Computed values

Crystal; Space group; Method; Remark; Result
ZnInGaO4(10-11) slab; #160; r2SCAN meta-GGA; may be polar; surface formation energy 1.16 J m⁻²
Ca3Be2Ge4; #12; r2SCAN meta-GGA; -; "shear elastic modulus 52 GPa; E 123 GPa"